Simulation summary

| Compound | Symmetry | Functional | Computed E_gap [eV] |
|---|---|---|---|
| 4Hb-TaS2 | P63/mmc | HSE03 | 0.00 |